First-principles data

| compound | method | remark | hopping rate per path in the easiest direction at 25 °C [s⁻¹] | hopping rate per path in the easiest direction at 100 °C [s⁻¹] | hopping rate per path in the easiest direction at 250 °C [s⁻¹] | hopping rate per path in the easiest direction at 400 °C [s⁻¹] |
|---|---|---|---|---|---|---|
| isolated Ge adatom on the clean, Ti-terminated TiN(111) surface | transition-state theory on rev-vdW-DF2 | the same calculation in r2SCAN+rVV10 missed its lab check on barriers; the program warned about an electronic state | 1.8e+08 | 1.3e+09 | 1.1e+10 | 3.8e+10 |